First-principles data

r²SCAN predicts that a neutral Ba vacancy (14-fold site) in Ba3SrMg4 in P4/mmm (32-atom cell) has a density of electronic states g(E) within roughly 0.4 eV on either side of the Fermi level of 0.981 states/eV per atom.
LDA predicts that Ag5Cu2Al7 in P-6m2 has a density of electronic states g(E) within roughly 0.4 eV on either side of the Fermi level of 0.275 states/eV per atom.
HSE12 gives a neutral Rh vacancy (site 3 of 3) in La2Rh4InSn3 in P-4m2 (30-atom cell) a density of electronic states g(E) within roughly 0.4 eV on either side of the Fermi level of 0.474 states/eV per atom.
TM gives MoAs2 in Cmc21 a density of electronic states g(E) within roughly 0.4 eV on either side of the Fermi level of 0.258 states/eV per atom.